When boron-doped wurtzite Al₀.₇₅Sc₀.₂₅N (8.33% of cation sites) ((0001) layer biaxially strained by +2%, one Al₃₂Sc₁₂B₄N₄₈ quasirandom cell, no configurational averaging) is calculated with DFT (LDA) (remark: the same calculation in r2SCAN+rVV10 missed its lab check), the k_t² is 32.1 %. When the reaction N-AlMeCl* + NH2 → N-AlCl(CH2)* + NH3 (hydrogen abstraction by a radical; following N-H* + AlMe2Cl → N-AlMeCl* + CH4; the grafted Al is bonded to one N and one NH2 of the surface) on AlN(10-10), with one NH2 on each top Al and one H on each top N (0.93 nm² cell) is calculated with HSE06-D3(BJ)//r2SCAN+rVV10 (remark: not checked against measurements; no other adsorption site was searched), the reactant adsorption energy (negative if bound) is -0.21 eV. We ran LAK on r2SCAN geometries on a Ga atom (neighbours O at 1.83, 1.83, 1.87 and 1.87 Å; nearest metal Ga at 2.94 Å; 2.49 Å from the defect) at an O vacancy holding two H (charge +1; as two H on metals; the missing O was bonded to 2 Ga and 2 Zn; nearest metals Ga at 2.2 Å, Zn at 2.4 Å, Ga at 2.4 Å, Zn at 2.6 Å and Ga at 3.6 Å) in amorphous GaZnO_x (Ga/Zn = 2/1) (remark: a learned potential made the glass; the isotropic part lacks core polarization; this form is never the stable one in HSE06) and found that its isotropic average Tr(A)/3 of the ⁶⁹Ga hyperfine tensor is -34.1 MHz, its smallest-magnitude ⁶⁹Ga A-tensor principal value is -33.2 MHz, its gallium-69 principal hyperfine parameter A of intermediate magnitude is -34.2 MHz and its principal ⁶⁹Ga hyperfine coupling constant of largest magnitude is -34.9 MHz. When perovskite SrTiO₃ with 1 Sr substituting for Ti and 1 O vacancy per 8 formula units (most stable configuration found, fully relaxed, P1 symmetry, pseudocubic a ≤ b ≤ c, clamped single-domain values at 0 K) is calculated with DFT (LDA) (remark: the same calculation in r2SCAN+rVV10 missed its lab check; the field probably drives it into or near another form; the cell is polar, so this may be a frozen ferroelectric's response; omits the quantum motion that keeps real SrTiO3 non-polar), the large-signal permittivity along b over ±1 MV/cm is 74.0, the ΔP_b at 1 MV/cm (stiffer polarity) is 4.46 μC/cm2, the energy-storage density W at E = 1 MV/cm (E ∥ b, stiffer polarity) is 2.10 J/cm³, the b-axis polarization induced by a 1 MV/cm field of the softer polarity is 8.47 μC/cm2 and the ESD at 1 MV/cm along b (softer bias polarity) is 4.95 J/cm³. When gaseous W(C12H10N3)2(NtBu)2 (C12H10N3 has SMILES c1ccc(N=N[N-]c2ccccc2)cc1) (from the crystal with space group P-1, 2 formula units per primitive cell) is calculated with r2SCAN on an unrelaxed geometry taken from a crystal, the energy of the S = 1 state relative to the S = 0 state is 195 kJ/mol. When a Ga atom (bonded to 5 O; 3.77 Å from the defect) at an O vacancy (charge +2; the missing O was bonded to 1 Ga and 2 Zn; nearest metals Zn at 2.3 Å, Zn at 3.0 Å, Ga at 3.4 Å, Zn at 3.5 Å and Ga at 3.6 Å) in non-crystalline InGaZnO₄ is calculated with HSE06 on r2SCAN geometries (remark: such values missed their lab check; a learned potential made the glass; includes a lasting rearrangement of the glass), the nuclear quadrupole coupling constant C_Q of ⁷¹Ga is 13.2 MHz. We ran transition-state theory on optB88-vdW//r2SCAN+rVV10 on the reaction [C8H10O2Si]H* + RuO4 → [C8H10O2Si]ORuO2(OH)* at a full inhibitor layer of trimethoxy(phenyl)silane (bound by SiPh(OMe)3 + H* → SiC8H11O2* + CH4O; 2.1 per nm²) on amorphous SiO₂ surface bearing 4.1 OH groups per nm² (A = 1.45 nm², P = 10 Pa) (remark: not checked against measurements; one patch of a glass that a learned potential made; the slab has a lower form; with estimated vibrations) and found that its k_B T² d ln k/dT for the reaction from the adsorbed state at 250 °C is 0.68 eV, its log10 k_fwd (k_fwd in s⁻¹, adsorbed reactant) at 250 °C is 4.8, its base-10 logarithm of the reverse rate coefficient in s⁻¹ at 250 °C is -2.4 and its log10 γ (γ = reaction probability per collision) at 250 °C is -6.0. When gaseous FeF2(CO)4⁺ (sextet, cation of: tetracarbonyldifluoroiron) is calculated with ωB97X-D3(BJ) (remark: a ground state's spin is unsure), the stockholder (Hirshfeld) charge on Fe is 0.57 e, the Hirshfeld (stockholder) charge of each F atom is -0.22 e, the algebraically smallest Hirshfeld charge of an individual carbon monoxide ligand is 0.20 e, the max. signed Hirshfeld charge on one CO ligand is 0.24 e, the Hirshfeld spin population ρ_spin(Fe) is 4.14 and the Hirshfeld N_α − N_β for each F atom is 0.32. We ran DFT (r2SCAN) on a nearest-neighbor In_{Si}–Oᵢ pair in Si (charge 0, Cs symmetry, local vibrational mode: the 2nd highest of 2, mostly of atoms other than the defect's O) and found that its squared amplitude of the normalized mass-weighted eigenvector on a Si atom 1.63 Å from the defect O is 0.49, its squared amplitude of the normalized mass-weighted eigenvector on a Si atom 1.62 Å from the defect O is 0.42 and its fraction of the mode's kinetic energy localized on the defect's O atom is 0.06. When an O atom (bonded to 4 In; 3.67 Å from the defect) at an O vacancy (charge 0; the missing O was bonded to 2 In and 2 Zn; nearest metals In at 1.8 Å, Zn at 2.0 Å, Zn at 2.1 Å, In at 2.4 Å and Zn at 3.2 Å) in non-crystalline In–Ga–Zn oxide with [In]:[Ga]:[Zn] = 3:1:1 is calculated with DFT (r2SCAN) (remark: not checked against measurements; a learned potential made the glass; with the core hole its sign may differ), the initial-state ΔBE(O 1s) vs. the O mean in the defect-free film is -0.01 eV and the O 1s BE shift (initial state only, same atom, defective minus pristine) is -0.27 eV. We ran r2SCAN on HSE06 geometries on Mg on Si's site next to interstitial H in 4H-SiC [P63mc] (4H polytype, charge 0, spin 1/2, on the quasi-cubic site of Si, about C1 symmetry, nucleus: Si with 4 C at 1.85 to 1.89 Å, 1.85 Å from the atom with the most spin, the lower in isotropic coupling's size of 2 such) (remark: the isotropic part lacks core polarization) and found that its isotropic part of the ²⁹Si hyperfine tensor is 22.9 MHz and its ²⁹Si anisotropic hyperfine parameter b (with A∥ = a + 2b) is -0.32 MHz. When cubic zinc-blende Ga₀.₇₅Sc₀.₂₅N with 2.08% of the cations substituted by Gd (no applied stress, one SQS realization with cell contents Ga₃₅Sc₁₂GdN₄₈) is calculated with r2SCAN+rVV10 (remark: not checked against measurements), the a-axis length is 4.601 angstrom. When a surface Al atom (bonded to 5 O; 1.4 Å below the adsorbate-free surface's top heavy atom) beside the adsorbed product of the step O-H* + MoCl5 → O-MoCl4* + HCl on hydroxylated α-Al2O3(0001), with 15.3 bridging OH per nm² (coverage 0.73 per nm²) is calculated with r2SCAN+rVV10 (remark: the product may have lower forms), the min. Al-O bond distance is 1.79 angstrom and the largest bonded Al–O distance is 1.88 angstrom. We ran DFT (r2SCAN) on one nitrogen atom introduced into the amorphous MoN structure (mean across simulation boxes, uncorrected for zero-point motion) (remark: not checked against measurements; the glass itself settled at a saddle, which makes this unsure; one hop may have a higher saddle; the chain of hops may not join up in DFT; leaves out a cell with no converged saddle; exchange with the host's own atoms wasn't searched, and may be easier; for H in metallic glasses such barriers are mostly above the measured ones; a learned potential made the glass) and found that its per-atom permeation barrier relative to gaseous N₂ is 1.80 eV. When AuCu3-type LaPb₃ (DFT-r2SCAN optimised crystal structure) is calculated with r2SCAN with spin–orbit coupling + Boltzmann transport with a constant relaxation time (remark: the same calculation in r2SCAN missed its lab check on Hall coefficients for a constant mean free path; the mean Hall coefficient's sign depends on the scattering that is assumed), the ordinary low-field Hall coefficient R_H at 295 K (negative for electrons) is 3.81 ×10⁻¹⁰ m³/C. When an In atom (bonded to 6 O at 2.05 to 2.31 Å) in non-crystalline In–Ga–Zn oxide with [In]:[Ga]:[Zn] = 2:1:2 (pristine structure from quench run 1) is calculated with LAK on r2SCAN geometries (remark: such values missed their lab check, which had only other elements; a learned potential made the glass), the C_Q (e²qQ/h) of ¹¹⁵In is 175 MHz.